Calculated properties

| formula | symmetry | theory | result |
|---|---|---|---|
| Ru5Ta | No. 189 | r2SCAN | D(EF) 1.07 per eV per atom |
| Ge2RhTi2 | No. 127 | r2SCAN | real dielectric function ε1(633 nm) 7.5; ε2 at 633 nm 22 |
| P3V4 | No. 63 | r2SCAN | dNN(V–P) 2.34 Å |
| Br4I2ReTl2 | No. 12 | r²SCAN+rVV10 | electron band mass 1.50 m0 |